triclinic CuAgAl2Se2Te2 in P1 | DD-r2SCANH | computed band gap Eg: 2.3 eV
KNa2CuO2 in I4/mmm | hybrid DFT (HSE06) | computed band gap Eg: 3.3 eV
rhombohedral NaYSeTe in R3m | DD-RSH-CAM | computed band gap Eg: 2.3 eV
tetragonal HfGe2SiO8 in I-4m2 | RS-DDH | computed band gap Eg: 4.2 eV
orthorhombic Ba2MgSb2 in Cmc21 | hybrid DFT (HSE06) | computed band gap Eg: 1.2 eV
cubic AlN in F-43m | GW (G0W0 from HSE06) | computed band gap Eg: 5.2 eV; vs observed: band gap 5.34 eV (zinc blende, indirect)
cubic PdNiIn2 in Fm-3m | DFT-PBEsol | computed band gap Eg: 0.0 eV
orthorhombic Ta2NbN3 in Ima2 | HSE12s | computed band gap Eg: 0.0 eV
rhombohedral Y2LuAlO6 in R-3 | hybrid DFT (HSE06) | computed band gap Eg: 5.8 eV
tetragonal ZrNbN2 in P4/mmm, +1.12% shear deformation between [110] and [001] | rMS-RPBEl | computed band gap Eg: 0.0 eV
Nb3Co2Cu in P-3m1 | WC | computed band gap Eg: 0.0 eV
monoclinic NbWS4 in P2/m | HSE06+D3(BJ) | computed band gap Eg: 0.0 eV
InSi2 in R-3m, on the lattice of InGa2 | HSE12s | computed band gap Eg: 0.0 eV
cubic Ba2RhVO6 in Fm-3m, same cell size and shape as Ba2RhTaO6 | MS2 | computed band gap Eg: 0.7 eV
monoclinic Ga3AlPN3 in Pm, +0.8% uniaxial deformation along [100] | BLYP | computed band gap Eg: 0.0 eV
orthorhombic ZrMoNiSi3 in Amm2, same cell size and shape as ZrHfNiSi3 | HSEsol | computed band gap Eg: 0.0 eV
monoclinic Cu2CdSiS2Te2 in C2 | MS2 | computed band gap Eg: 0.9 eV
trigonal KTlS in P3m1 | QSGW | computed band gap Eg: 3.0 eV
rhombohedral SnGeSeTe in R3m, biaxial ε∥ = -1.5%, (0001) plane | hybrid DFT (HSE06) | computed band gap Eg: 0.4 eV
orthorhombic Ag2TiSe3 in Imm2 | PBEsol+DMFT | computed band gap Eg: 0.8 eV
trigonal CaAl2C2 in P-3m1, biaxial ε∥ = -1.2%, (0001) plane | PBE0 | computed band gap Eg: 2.3 eV
GeNb3C3Sn in R3m | hybrid DFT (HSE06) | computed band gap Eg: 0.0 eV
MoPt2-type WPt2 | OFR2 | computed band gap Eg: 0.0 eV
monoclinic Cu2VTeS3 in Cm, biaxially strained by +1.5% in the (001) plane, cell otherwise fixed | HSE06+D3(BJ) | computed band gap Eg: 0.0 eV